Calculated properties

initially bare Si(100), with buckled dimers (p(2×2)), then modified (added Br: 13.5 per nm²), recoil ejection of SiBr3 from the surface, kick along the outward normal to the group SiBr3 as a whole, which has 1 Si-Si bond to the surface and whose Si lies 2.04 Å below the highest atom, 1.18 nm² cell at 0 K, one trajectory after a recoil of 2.562 eV, the departing fragment being the kicked atoms with any ligands that hung on them, less any that have broken away; r2SCAN molecular dynamics; surface-ward force on the departing fragment at 39.58 fs: 1.31 eV/Å; surface-ward force on the departing fragment at 83.3 fs: 1.65 eV/Å; surface-ward force on the departing fragment at 146.89 fs: 1.58 eV/Å; surface-ward force on the departing fragment at 337.68 fs: -0.21 eV/Å; surface-ward force on the departing fragment at 476.79 fs: 0.73 eV/Å; surface-ward force on the departing fragment at 596.03 fs: 0.77 eV/Å
β-Si3N4(0001) with 6.0 OH and 6.0 NH per nm², band of the antisymmetric Si-N stretch of NH bonded to two Si (mixed with the Si-O stretch of OH bonded to Si; one mode per cell) at the reacting site before the step O-H* + HfCl4 → O-HfCl3* + HCl, 1.5 nm² cell; GGA-PBEsol (remark: not checked against measurements; rough, from few k-points); infrared intensity per cell, sum of the two in-plane polarizations: 410 km/mol
one Ar atom on free-standing monolayer 1H-MoS2 with a hole of one ring (three Mo and three S columns); rev-vdW-DF2 on r2SCAN+rVV10 geometries (remark: r2SCAN+rVV10 missed its lab check on the few such cases measured; the empty sheet may be in a higher spin state); E(physisorbed system) − E(clean surface) − E(free adsorbate): -0.212 eV
gaseous LaCl2(NCO), name: dichloro(isocyanato)lanthanum; G0W0@ωB97X-D3(BJ)//ωB97X-D3(BJ) (remark: not checked against measurements); E<sub>B</sub> of occupied level 13 (numbered from the HOMO, degenerate levels grouped): 28.4 eV; E<sub>B</sub> of occupied level 14 (numbered from the HOMO, degenerate levels grouped): 33.5 eV
amorphous phase of In-Ga-Zn-O with 3:2:1 cation stoichiometry, Ga atom (bonded to 5 O; 3.81 Å from the defect) at an O vacancy holding two H (charge 0; as two H on metals; the missing O was bonded to 2 In and 1 Ga; nearest metals Ga at 2.0 Å, In at 2.0 Å, In at 2.2 Å, Ga at 3.2 Å and Ga at 3.4 Å); LAK on r2SCAN geometries (remark: such values missed their lab check; a learned potential made the glass); ⁷¹Ga NMR quadrupolar coupling parameter C_Q: 18.0 MHz
NaCl-type Al<sub>0.75</sub>Sc<sub>0.25</sub>N with 2.08% Zn and 2.08% Hf substitution on the cation sublattice, unstressed, disorder represented by a single Al<sub>34</sub>Sc<sub>12</sub>HfZnN<sub>48</sub> quasirandom cell; HSE06 on r2SCAN+rVV10 geometries (remark: the same calculation in r2SCAN+rVV10 missed its lab check); relative energy with respect to the wurtzite phase: 165.7 meV per formula unit
copper dialuminide (space group I4/mcm, tetragonal), C interstitial defect complexed with a missing Cu atom (C<sub>i</sub>–v<sub>Cu</sub>); RPBE + defect scattering theory (remark: not checked against measurements); isotropic average of the dilute-limit defect resistivity per at.%: 10.7 μΩ cm per at.%
2H-molybdenum disulfide, C-for-S substitution complexed with a C-for-S substitution (C<sub>S</sub>–C<sub>S</sub>), 2H polytype, at the measured lattice, charge -1, D3h symmetry, local vibrational mode: the 4th highest of 5, shared by the defect's C and C; r²SCAN (remark: may lie within the host's longitudinal optical band); harmonic vibrational frequency shift on substituting ¹³C for both ¹²C atoms of the defect: -10.0 cm⁻¹
GaSe-type In<sub>2</sub>SeTe bilayer in AbbA CbbC stacking with the layers facing each other through their Se planes, each layer Se-In-In-Te from the interface outward, stacking listed bottom to top, anions in uppercase; DFT-LDA (remark: not checked against measurements); calculated bandgap: 0.75 eV
single germanium vacancy near the boundary between SiO<sub>2</sub> and (001) Si<sub>0.5</sub>Ge<sub>0.5</sub> pseudomorphically strained to silicon, 3.3 Å into the Si<sub>0.5</sub>Ge<sub>0.5</sub> from interface 2, site bonded to 2 Ge + 2 Si, E<sub>F</sub> at the Si<sub>0.5</sub>Ge<sub>0.5</sub> VBM, vs. Ge; HSE (remark: one site in one model; a nearby site is lower; a lower state of another sort isn't counted; includes a wider rearrangement of the stack; its rebonding leaves an atom further out short of a bond; not checked against measurements); E<sub>form</sub>(q = -2): 4.92 eV
amorphous oxide of In and Zn in the atomic ratio 1:3, O atom (neighbours Zn at 1.90 Å (which has 4 O), Zn at 2.02 Å (4 O), Zn at 2.04 Å (4 O), In at 2.07 Å (5 O); 2.38 Å from the defect) at an O vacancy (charge +2; the missing O was bonded to 2 In and 2 Zn; nearest metals Zn at 2.3 Å, Zn at 2.4 Å, In at 2.5 Å, In at 2.6 Å and Zn at 2.9 Å), 1 eV line broadening, absolute energy scale set by the measured peak of ZnO; LAK with a full core hole on r2SCAN geometries (remark: such values missed their lab check; a learned potential made the glass); rising-edge energy at 0.25 Mb in the O K-edge absorption spectrum: 531.79 eV; normalized first moment of the O K-edge XAS spectrum over 528–548 eV: 538.66 eV; O K-edge XAS peak position (1st of 3 peaks): 533.1 eV; photon energy of O K-edge absorption peak 2 of 3: 535.9 eV; energy of the 3rd of 3 absorption maxima at the oxygen K edge: 537.9 eV
pristine TiO<sub>2</sub>-terminated (001) facet of SrTiO<sub>3</sub> in its tetragonal phase, etch step Br2(g) → Br (on 1 O) + Br (on 1 Ti) (Br2 breaking its Br-Br bond), 1.21 nm² surface cell; transition-state theory on rev-vdW-DF2//r2SCAN+rVV10 (remark: not checked against measurements; a lower path may exist); base-10 logarithm of the forward rate per unoccupied site in s⁻¹, from the gas at 1 Torr, 600 °C: 3.7; log10 of the unimolecular rate constant in s⁻¹ at 25 °C, adsorbed state to transition state: 7.4; log10 of the unimolecular rate constant in s⁻¹ at 250 °C, adsorbed state to transition state: 9.4; log10 of the unimolecular rate constant in s⁻¹ at 600 °C, adsorbed state to transition state: 10.5